Simulation summary

Task: estimate the r2SCAN+rVV10//rev-vdW-DF2 result for the elementary step cyclo[CH(SiCl3)CHCHCHCH]_ads → Cp_ads + SiCl3_ads at the cobalt/silicon-terminated CoSi(100) surface (remark: not checked against measurements; the slab's lower magnetic state isn't used).
Answer: reaction energy with each species adsorbed separately -0.89 eV

Q: What does optB88-vdW//rev-vdW-DF2 give for the reaction Zr(CH3NCH2)* → Zr* + CH3NCH2* on Si-terminated ZrSi2(021) (axes c < a < b) (remark: this method puts whole depositions too far uphill)?
A: The reaction energy with each species adsorbed separately is 0.17 eV.

Q: What does HSE06-D3(BJ)//r2SCAN+rVV10 give for the reaction MoO2Br2 → MoO2Br* + Br* on non-crystalline Ta2O5 with 4.7 surface OH groups per square nanometer (1.27 nm² cell) (remark: not checked against measurements; one patch of a glass that a learned potential made; other bonds change too; the slab has a lower form)?
A: The reaction energy to the adsorbed products relative to the separated reactants (annealed surface) is -2.23 eV.

Task: estimate the optB88-vdW//rev-vdW-DF2 result for the reaction CO2* → CO* + O* on Si-terminated Mo5Si3(110) (remark: not checked against measurements).
Answer: reaction energy with each species adsorbed separately -1.46 eV